Formula; Symmetry; System; Method; Calculated E_gap [eV]
MgSbTe2Br; C2/m, no. 12; -; HSE06; 1.82
Nb8Sn; I4/mmm; -; HSE12; 0.00
Ga2SeS; P2/m, no. 10; -; evGW0@r²SCAN; 2.46
MgZrZn2; P4/mmm; (110) surface, 6.5 Å film; r2SCAN; 0.00
SrAg2Al2; I4/mmm; (100) surface, 8.7 Å film; HSE06; 0.00
NbMnCoGa; -; (110)-oriented film, slab thickness of about 10 Å; r2SCAN; 0.00
Cu2CdGeS3Te; Cm, no. 8; -; GW (G0W0@r²SCAN); 0.97
RhNiP(100) slab; P4/nmm, no. 129; slab thickness = 3.5 Å; LDA; 0.00
MgNiIn; Pnma, no. 62; -; HSE12s+SOC; 0.00
HfTaSi; Ima2, no. 46; -; PBEsol; 0.00
AgHg2GaSe4; Ama2, no. 40; -; PBEsol; 0.00
TiPtSe4; C2/m, no. 12; -; SOGGA; 0.19